* cubic indium oxide, pair made of In-site Mg and In-site Mg, charge -1, spin 1/2, on the In site with 6 O at a mean 2.18 Å and the In site with 6 O at a mean 2.19 Å, about C1 symmetry, nucleus: In with 6 O at 2.12 to 2.27 Å, 2.27 Å from the atom with the most spin: DFT-HSE06 (remark: this charge is never the stable one; the isotropic part lacks core polarization) principal ¹¹⁵In hyperfine value (smallest in size) -63.0 MHz, principal ¹¹⁵In hyperfine value (middle in size) -64.2 MHz, principal ¹¹⁵In hyperfine value (largest in size) -72.1 MHz
* indium phosphide, pair made of P-site O and a H interstitial, charge +1, spin 1/2, about C3v symmetry, nucleus: In with 1 H at 2.42 Å and 3 P at 2.54 Å, 2.42 Å from the atom with the most spin: DFT-HSE06 (remark: this charge is never the stable one; the isotropic part lacks core polarization) principal ¹¹⁵In hyperfine value (smallest in size) 1086 MHz, principal ¹¹⁵In hyperfine value (middle in size) 1086 MHz, principal ¹¹⁵In hyperfine value (largest in size) 1475 MHz
* IGZO in P2/m, No. 10, pair made of In-site W and an In monovacancy, Ga and Zn ordered in rows, charge +1, spin 1/2, on the In site with 6 O at a mean 2.19 Å and the In site with 6 O at a mean 2.19 Å, about C1 symmetry, nucleus: In with 6 O at 2.07 to 2.47 Å, 4.05 Å from the atom with the most spin: DFT-HSE06 (remark: the isotropic part lacks core polarization) principal ¹¹⁵In hyperfine value (smallest in size) -3.59 MHz, principal ¹¹⁵In hyperfine value (middle in size) -4.20 MHz, principal ¹¹⁵In hyperfine value (largest in size) -4.31 MHz